DFT results

Compound  Space group  Theory  Lightness (L*)  a* (CIELAB colour)  Colour coordinate b*  C* value in CIELAB color space
BaNi2Zn  No. 51  DFT (r2SCAN)  77  1  1  2
Ag15InAl4  No. 123  DFT (r2SCAN)  91  -2  11  11
Sc2Ni2Sn  No. 71  DFT (r2SCAN)  77  -1  2  2
La2Rh2Al  No. 64  DFT (r2SCAN)  76  2  -2  2
AgGa3Al6  No. 36  DFT (r2SCAN)  94  0.00  0.00  0.00
Cs3AgPo  No. 176  r²SCAN+rVV10  48  -5  -7  9
Y2Ir5P2  No. 123  DFT (r2SCAN)  79  1  1  1
CuGa3  No. 123  DFT (r2SCAN)  95  0.00  -1  1
Ti5PdPt2  P-4m2  DFT (r2SCAN)  78  4  2  5
BaRhIrAs2  No. 119  DFT (r2SCAN)  68  2  2  3
Sc2RhZn  No. 51  DFT (r2SCAN)  73  4  8  9
Sc5MgSb6  No. 12  r²SCAN+rVV10  71  -1  -1  1
Sc3RuSi3  C2/m  DFT (r2SCAN)  72  -1  -3  3
Sc4Mg3In  R-3m  DFT (r2SCAN)  79  -2  2  3
Pd3VS4  No. 215  DFT (r2SCAN)  63  2  3  3
Sr3Fe2GaO9  No. 164  r²SCAN+U  53  5  -8  10